Calculated properties

According to r²SCAN + SOC, electrons in the conduction band of ordered Ga0.25Al0.75N (space group P-43m) has a 600 K Seebeck coefficient when doped to 1e+18 carriers per cubic centimeter of -581 μV K⁻¹, a 600 K Seebeck coefficient when doped to 1e+19 carriers per cubic centimeter of -383 μV K⁻¹, a 600 K Seebeck coefficient when doped to 1e+20 carriers per cubic centimeter of -194 μV K⁻¹ and a 600 K Seebeck coefficient when doped to 1e+21 carriers per cubic centimeter of -58 μV K⁻¹.
At the HSE06 + SOC level, positive charge carriers (holes) in Ba3(AsO4)2 (space group R-3m) shows a 600 K Seebeck coefficient when doped to 1e+18 carriers per cubic centimeter of 800 μV K⁻¹, a 600 K Seebeck coefficient when doped to 1e+19 carriers per cubic centimeter of 602 μV K⁻¹, a 600 K Seebeck coefficient when doped to 1e+20 carriers per cubic centimeter of 404 μV K⁻¹ and a 600 K Seebeck coefficient when doped to 1e+21 carriers per cubic centimeter of 211 μV K⁻¹.
According to r²SCAN + SOC, electrons in the conduction band of Pb3Zr2TiO9 (space group Cm) has a 600 K Seebeck coefficient when doped to 1e+18 carriers per cubic centimeter of -638 μV K⁻¹, a 600 K Seebeck coefficient when doped to 1e+19 carriers per cubic centimeter of -443 μV K⁻¹, a 600 K Seebeck coefficient when doped to 1e+20 carriers per cubic centimeter of -271 μV K⁻¹ and a 600 K Seebeck coefficient when doped to 1e+21 carriers per cubic centimeter of -129 μV K⁻¹.
According to HSE06 + SOC, positive charge carriers (holes) in Ba4HfTi3O12 (space group I4mm) has a 600 K Seebeck coefficient when doped to 1e+18 carriers per cubic centimeter of 730 μV K⁻¹, a 600 K Seebeck coefficient when doped to 1e+19 carriers per cubic centimeter of 532 μV K⁻¹, a 600 K Seebeck coefficient when doped to 1e+20 carriers per cubic centimeter of 336 μV K⁻¹ and a 600 K Seebeck coefficient when doped to 1e+21 carriers per cubic centimeter of 158 μV K⁻¹.
At the r²SCAN + SOC level, positive charge carriers (holes) in YCuS2 (space group Pnma) shows a 600 K Seebeck coefficient when doped to 1e+18 carriers per cubic centimeter of 692 μV K⁻¹, a 600 K Seebeck coefficient when doped to 1e+19 carriers per cubic centimeter of 494 μV K⁻¹, a 600 K Seebeck coefficient when doped to 1e+20 carriers per cubic centimeter of 305 μV K⁻¹ and a 600 K Seebeck coefficient when doped to 1e+21 carriers per cubic centimeter of 144 μV K⁻¹.
At the r²SCAN + SOC level, holes in Ba4Hf3S10 (space group I4/mmm) (remark: The undoped crystal's own electrons and holes change the coefficient by 10 μV/K or more up to 10¹⁹ per cm³ at 900 K, and the second set's often at heavier doping and lower temperature too. Those values hang on the gap, and on giving electrons and holes the same relaxation time. r2SCAN usually makes a gap too narrow. HSE06 gives these bands a gap of 1.43 eV) shows a 600 K Seebeck coefficient when doped to 1e+18 carriers per cubic centimeter of 737 μV K⁻¹, a 600 K Seebeck coefficient when doped to 1e+19 carriers per cubic centimeter of 540 μV K⁻¹, a 600 K Seebeck coefficient when doped to 1e+20 carriers per cubic centimeter of 343 μV K⁻¹ and a 600 K Seebeck coefficient when doped to 1e+21 carriers per cubic centimeter of 149 μV K⁻¹.
At the HSE06 + SOC level, positive charge carriers (holes) in AgSc(SO4)2 (space group C2/m) shows a 600 K Seebeck coefficient when doped to 1e+18 carriers per cubic centimeter of 778 μV K⁻¹, a 600 K Seebeck coefficient when doped to 1e+19 carriers per cubic centimeter of 579 μV K⁻¹, a 600 K Seebeck coefficient when doped to 1e+20 carriers per cubic centimeter of 380 μV K⁻¹ and a 600 K Seebeck coefficient when doped to 1e+21 carriers per cubic centimeter of 179 μV K⁻¹.
According to r²SCAN + SOC, electrons in AuAsS (space group Pca21) (remark: The undoped crystal's own electrons and holes change the coefficient by 10 μV/K or more up to 10¹⁸ per cm³ at 600 K and up to 10¹⁹ at 900 K, and the second set's often at heavier doping and lower temperature too. Those values hang on the gap, and on giving electrons and holes the same relaxation time. r2SCAN usually makes a gap too narrow. HSE06 gives these bands a gap of 0.84 eV) has a 600 K Seebeck coefficient when doped to 1e+18 carriers per cubic centimeter of -371 μV K⁻¹, a 600 K Seebeck coefficient when doped to 1e+19 carriers per cubic centimeter of -347 μV K⁻¹, a 600 K Seebeck coefficient when doped to 1e+20 carriers per cubic centimeter of -175 μV K⁻¹ and a 600 K Seebeck coefficient when doped to 1e+21 carriers per cubic centimeter of -76 μV K⁻¹.
At the HSE06 + SOC level, electrons in the conduction band of LiH2AsO4 (space group Pna21) shows a 600 K Seebeck coefficient when doped to 1e+18 carriers per cubic centimeter of -511 μV K⁻¹, a 600 K Seebeck coefficient when doped to 1e+19 carriers per cubic centimeter of -315 μV K⁻¹ and a 600 K Seebeck coefficient when doped to 1e+20 carriers per cubic centimeter of -137 μV K⁻¹.
At the r²SCAN + SOC level, electrons in the conduction band of PdGeO4 (space group C2/m) shows a 600 K Seebeck coefficient when doped to 1e+18 carriers per cubic centimeter of -714 μV K⁻¹, a 600 K Seebeck coefficient when doped to 1e+19 carriers per cubic centimeter of -516 μV K⁻¹, a 600 K Seebeck coefficient when doped to 1e+20 carriers per cubic centimeter of -320 μV K⁻¹ and a 600 K Seebeck coefficient when doped to 1e+21 carriers per cubic centimeter of -156 μV K⁻¹.
At the HSE06 + SOC level, electrons in the conduction band of NiRhAs (space group P4/nmm) shows a 600 K Seebeck coefficient when doped to 1e+18 carriers per cubic centimeter of -11 μV K⁻¹, a 600 K Seebeck coefficient when doped to 1e+19 carriers per cubic centimeter of -11 μV K⁻¹, a 600 K Seebeck coefficient when doped to 1e+20 carriers per cubic centimeter of -10 μV K⁻¹ and a 600 K Seebeck coefficient when doped to 1e+21 carriers per cubic centimeter of -9 μV K⁻¹.
According to HSE06 + SOC, holes in Ti2Pt2GaSb (space group I-42d) has a 600 K Seebeck coefficient when doped to 1e+18 carriers per cubic centimeter of 723 μV K⁻¹, a 600 K Seebeck coefficient when doped to 1e+19 carriers per cubic centimeter of 525 μV K⁻¹, a 600 K Seebeck coefficient when doped to 1e+20 carriers per cubic centimeter of 328 μV K⁻¹ and a 600 K Seebeck coefficient when doped to 1e+21 carriers per cubic centimeter of 143 μV K⁻¹.
According to HSE06 + SOC, electrons in CsAlH4 (space group Pnma) has a 600 K Seebeck coefficient when doped to 1e+18 carriers per cubic centimeter of -727 μV K⁻¹, a 600 K Seebeck coefficient when doped to 1e+19 carriers per cubic centimeter of -528 μV K⁻¹, a 600 K Seebeck coefficient when doped to 1e+20 carriers per cubic centimeter of -331 μV K⁻¹ and a 600 K Seebeck coefficient when doped to 1e+21 carriers per cubic centimeter of -139 μV K⁻¹.
According to r²SCAN + SOC, electrons in the conduction band of BaCa2S3 (space group P-3m1) has a 600 K Seebeck coefficient when doped to 1e+18 carriers per cubic centimeter of -596 μV K⁻¹, a 600 K Seebeck coefficient when doped to 1e+19 carriers per cubic centimeter of -398 μV K⁻¹, a 600 K Seebeck coefficient when doped to 1e+20 carriers per cubic centimeter of -208 μV K⁻¹ and a 600 K Seebeck coefficient when doped to 1e+21 carriers per cubic centimeter of -63 μV K⁻¹.
At the HSE06 + SOC level, electrons in the conduction band of Cu2O (space group Cmcm) shows a 600 K Seebeck coefficient when doped to 1e+18 carriers per cubic centimeter of -603 μV K⁻¹, a 600 K Seebeck coefficient when doped to 1e+19 carriers per cubic centimeter of -406 μV K⁻¹, a 600 K Seebeck coefficient when doped to 1e+20 carriers per cubic centimeter of -213 μV K⁻¹ and a 600 K Seebeck coefficient when doped to 1e+21 carriers per cubic centimeter of -63 μV K⁻¹.
According to r²SCAN + SOC, positive charge carriers (holes) in trirutile MgTa2O6 has a 600 K Seebeck coefficient when doped to 1e+18 carriers per cubic centimeter of 668 μV K⁻¹, a 600 K Seebeck coefficient when doped to 1e+19 carriers per cubic centimeter of 470 μV K⁻¹, a 600 K Seebeck coefficient when doped to 1e+20 carriers per cubic centimeter of 275 μV K⁻¹ and a 600 K Seebeck coefficient when doped to 1e+21 carriers per cubic centimeter of 106 μV K⁻¹.
According to r²SCAN + SOC, electrons in SrYSi4N7 (space group P63mc) has a 600 K Seebeck coefficient when doped to 1e+18 carriers per cubic centimeter of -505 μV K⁻¹, a 600 K Seebeck coefficient when doped to 1e+19 carriers per cubic centimeter of -312 μV K⁻¹, a 600 K Seebeck coefficient when doped to 1e+20 carriers per cubic centimeter of -154 μV K⁻¹ and a 600 K Seebeck coefficient when doped to 1e+21 carriers per cubic centimeter of -66 μV K⁻¹.
At the HSE06 + SOC level, electrons in the conduction band of YSe2 (space group P21/c) shows a 600 K Seebeck coefficient when doped to 1e+18 carriers per cubic centimeter of -325 μV K⁻¹, a 600 K Seebeck coefficient when doped to 1e+19 carriers per cubic centimeter of -269 μV K⁻¹ and a 600 K Seebeck coefficient when doped to 1e+20 carriers per cubic centimeter of -97 μV K⁻¹.
At the HSE06 + SOC level, holes in Ca2Mg2CuP3 (space group P63/mmc) shows a 600 K Seebeck coefficient when doped to 1e+18 carriers per cubic centimeter of 569 μV K⁻¹, a 600 K Seebeck coefficient when doped to 1e+19 carriers per cubic centimeter of 371 μV K⁻¹, a 600 K Seebeck coefficient when doped to 1e+20 carriers per cubic centimeter of 177 μV K⁻¹ and a 600 K Seebeck coefficient when doped to 1e+21 carriers per cubic centimeter of 28 μV K⁻¹.
According to r²SCAN + SOC, positive charge carriers (holes) in Si5O(PO4)6 (space group R-3) (remark: The holes are so heavy that they may hop rather than move in bands, which the calculation assumes) has a 600 K Seebeck coefficient when doped to 1e+18 carriers per cubic centimeter of 785 μV K⁻¹, a 600 K Seebeck coefficient when doped to 1e+19 carriers per cubic centimeter of 587 μV K⁻¹, a 600 K Seebeck coefficient when doped to 1e+20 carriers per cubic centimeter of 388 μV K⁻¹ and a 600 K Seebeck coefficient when doped to 1e+21 carriers per cubic centimeter of 187 μV K⁻¹.
According to r²SCAN + SOC, positive charge carriers (holes) in La4TiO4Se4 (space group C2/m) (remark: The undoped crystal's own electrons and holes change the coefficient by 10 μV/K or more up to 10¹⁸ per cm³ at 600 K and up to 10¹⁹ at 900 K, and the second set's often at heavier doping and lower temperature too. Those values, of which some even have their sign reversed, hang on the gap, and on giving electrons and holes the same relaxation time. r2SCAN usually makes a gap too narrow. HSE06 gives these bands a gap of 1.42 eV) has a 600 K Seebeck coefficient when doped to 1e+18 carriers per cubic centimeter of 603 μV K⁻¹, a 600 K Seebeck coefficient when doped to 1e+19 carriers per cubic centimeter of 506 μV K⁻¹, a 600 K Seebeck coefficient when doped to 1e+20 carriers per cubic centimeter of 310 μV K⁻¹ and a 600 K Seebeck coefficient when doped to 1e+21 carriers per cubic centimeter of 119 μV K⁻¹.
According to HSE06 + SOC, electrons in the conduction band of NaGeTaO5 (space group C2/c) has a 600 K Seebeck coefficient when doped to 1e+18 carriers per cubic centimeter of -562 μV K⁻¹, a 600 K Seebeck coefficient when doped to 1e+19 carriers per cubic centimeter of -365 μV K⁻¹, a 600 K Seebeck coefficient when doped to 1e+20 carriers per cubic centimeter of -185 μV K⁻¹ and a 600 K Seebeck coefficient when doped to 1e+21 carriers per cubic centimeter of -81 μV K⁻¹.
According to HSE06 + SOC, electrons in the conduction band of SnSiP3 (space group Pnma) has a 600 K Seebeck coefficient when doped to 1e+18 carriers per cubic centimeter of 0 μV K⁻¹, a 600 K Seebeck coefficient when doped to 1e+19 carriers per cubic centimeter of 0 μV K⁻¹, a 600 K Seebeck coefficient when doped to 1e+20 carriers per cubic centimeter of 0 μV K⁻¹ and a 600 K Seebeck coefficient when doped to 1e+21 carriers per cubic centimeter of 2 μV K⁻¹.
At the r²SCAN + SOC level, electrons in the conduction band of CsYbBr3 (space group Pm-3m) (remark: The undoped crystal's own electrons and holes change the coefficient by 10 μV/K or more up to 10¹⁹ per cm³ at 600 K and up to 10¹⁹ at 900 K, and the second set's often at heavier doping and lower temperature too. Those values hang on the gap, and on giving electrons and holes the same relaxation time. r2SCAN usually makes a gap too narrow. HSE06 gives these bands a gap of 2.36 eV) shows a 600 K Seebeck coefficient when doped to 1e+18 carriers per cubic centimeter of -301 μV K⁻¹, a 600 K Seebeck coefficient when doped to 1e+19 carriers per cubic centimeter of -245 μV K⁻¹, a 600 K Seebeck coefficient when doped to 1e+20 carriers per cubic centimeter of -128 μV K⁻¹ and a 600 K Seebeck coefficient when doped to 1e+21 carriers per cubic centimeter of -86 μV K⁻¹.
According to r²SCAN + SOC, positive charge carriers (holes) in Zn2HfO4 (space group C2/m) has a 600 K Seebeck coefficient when doped to 1e+18 carriers per cubic centimeter of 744 μV K⁻¹, a 600 K Seebeck coefficient when doped to 1e+19 carriers per cubic centimeter of 546 μV K⁻¹, a 600 K Seebeck coefficient when doped to 1e+20 carriers per cubic centimeter of 356 μV K⁻¹ and a 600 K Seebeck coefficient when doped to 1e+21 carriers per cubic centimeter of 198 μV K⁻¹.
According to HSE06 hybrid DFT, electrons in the conduction band of LiErS2 (space group R-3m) has a 600 K Seebeck coefficient when doped to 1e+18 carriers per cubic centimeter of -599 μV K⁻¹, a 600 K Seebeck coefficient when doped to 1e+19 carriers per cubic centimeter of -402 μV K⁻¹, a 600 K Seebeck coefficient when doped to 1e+20 carriers per cubic centimeter of -211 μV K⁻¹ and a 600 K Seebeck coefficient when doped to 1e+21 carriers per cubic centimeter of -69 μV K⁻¹.
At the r²SCAN + SOC level, positive charge carriers (holes) in NaBa4B3N6 (space group Im-3m) shows a 600 K Seebeck coefficient when doped to 1e+18 carriers per cubic centimeter of 725 μV K⁻¹, a 600 K Seebeck coefficient when doped to 1e+19 carriers per cubic centimeter of 528 μV K⁻¹, a 600 K Seebeck coefficient when doped to 1e+20 carriers per cubic centimeter of 336 μV K⁻¹ and a 600 K Seebeck coefficient when doped to 1e+21 carriers per cubic centimeter of 178 μV K⁻¹.
At the HSE06 + SOC level, electrons in LiGaS2 (space group Pna21) shows a 600 K Seebeck coefficient when doped to 1e+18 carriers per cubic centimeter of -503 μV K⁻¹, a 600 K Seebeck coefficient when doped to 1e+19 carriers per cubic centimeter of -314 μV K⁻¹, a 600 K Seebeck coefficient when doped to 1e+20 carriers per cubic centimeter of -181 μV K⁻¹ and a 600 K Seebeck coefficient when doped to 1e+21 carriers per cubic centimeter of -111 μV K⁻¹.
According to r²SCAN + SOC, positive charge carriers (holes) in ReGaSi (space group P4/nmm) (remark: The undoped crystal's own electrons and holes change the coefficient by 10 μV/K or more up to 10¹⁸ per cm³ at 300 K, up to 10¹⁹ at 600 K and up to 10²⁰ at 900 K, and the second set's often at heavier doping and lower temperature too. Those values hang on the gap, and on giving electrons and holes the same relaxation time. HSE06 gives these bands a gap of 0.63 eV) has a 600 K Seebeck coefficient when doped to 1e+18 carriers per cubic centimeter of 63 μV K⁻¹, a 600 K Seebeck coefficient when doped to 1e+19 carriers per cubic centimeter of 221 μV K⁻¹, a 600 K Seebeck coefficient when doped to 1e+20 carriers per cubic centimeter of 158 μV K⁻¹ and a 600 K Seebeck coefficient when doped to 1e+21 carriers per cubic centimeter of 41 μV K⁻¹.
At the HSE06 + SOC level, positive charge carriers (holes) in Al6C3N2 (space group R-3m) shows a 600 K Seebeck coefficient when doped to 1e+18 carriers per cubic centimeter of -231 μV K⁻¹, a 600 K Seebeck coefficient when doped to 1e+19 carriers per cubic centimeter of 60 μV K⁻¹, a 600 K Seebeck coefficient when doped to 1e+20 carriers per cubic centimeter of 290 μV K⁻¹ and a 600 K Seebeck coefficient when doped to 1e+21 carriers per cubic centimeter of 101 μV K⁻¹.
According to r²SCAN + SOC, electrons in the conduction band of Ba2GaTaO6 (space group Fm-3m) has a 600 K Seebeck coefficient when doped to 1e+18 carriers per cubic centimeter of -764 μV K⁻¹, a 600 K Seebeck coefficient when doped to 1e+19 carriers per cubic centimeter of -566 μV K⁻¹, a 600 K Seebeck coefficient when doped to 1e+20 carriers per cubic centimeter of -370 μV K⁻¹ and a 600 K Seebeck coefficient when doped to 1e+21 carriers per cubic centimeter of -187 μV K⁻¹.
At the HSE06 + SOC level, electrons in Bi3ScO6 (space group P21/c) shows a 600 K Seebeck coefficient when doped to 1e+18 carriers per cubic centimeter of -553 μV K⁻¹, a 600 K Seebeck coefficient when doped to 1e+19 carriers per cubic centimeter of -358 μV K⁻¹, a 600 K Seebeck coefficient when doped to 1e+20 carriers per cubic centimeter of -188 μV K⁻¹ and a 600 K Seebeck coefficient when doped to 1e+21 carriers per cubic centimeter of -115 μV K⁻¹.